Computed values

Within r2SCAN+rVV10, a Fe-for-Al substitution (Fe_Al) in ordered AlSb0.5As0.5 [P-4m2, no. 115] (atomically ordered alloy) is found to have a r_min(Fe–As), charge state q = 0 of 2.45 Å, a displacement of Fe from the lattice site in charge state 0 of 0.09 Å, a r_min(Fe–As), charge state q = -1 of 2.45 Å and a displacement of Fe from the lattice site in charge state -1 of 0.11 Å.